Simulation summary

α-cristobalite SiO2(101) with 4.9 single silanols per nm², C atom (in C12H34HfN4; bonded to 3 H and N; C-N 1.48 Å; one of 3 alike) of reacted Hf(NEtMe)4 (turned into C12H34HfN4 (with H2 from the slab, on O)), coverage 0.61 per nm²
functional: HSE06 ΔSCF on r2SCAN+rVV10 geometries
remark: its lab check passed, but had no case like this; other products may be lower
C 1s XPS binding energy referred to the vacuum level of the surface before adsorption and calibrated to a single measured peak: 291.48 eV